Simulation summary

We ran r2SCAN on Sc3HfZrCN4 (R3m, #160) and found that its density is 6.67 g/cm³, its energy above competing phases is 14 meV/atom, its cohesive energy is 7.03 eV/atom and its states at Fermi level is 0.12 per eV per atom. We ran r2SCAN on Y2Bi12PtRuO24 (P-1) and found that its density is 8.33 g/cm³, its energy above competing phases is 71 meV/atom and its cohesive energy is 4.40 eV/atom. We ran r2SCAN on Zr4N2H (C2/m, #12) and found that its density is 6.68 g/cm³, its energy above competing phases is 44 meV/atom, its cohesive energy is 6.24 eV/atom and its states at Fermi level is 0.39 per eV per atom. In the lab, Ti3SnC2 (P63/mmc) shows a density of 5.95 g/cm³ (theoretical density from lattice parameters). When Ti3SnC2 MAX phase is calculated with r2SCAN, the density is 5.97 g/cm³, the energy above competing phases is -16 meV/atom, the cohesive energy is 6.32 eV/atom and the states at Fermi level is 0.33 per eV per atom.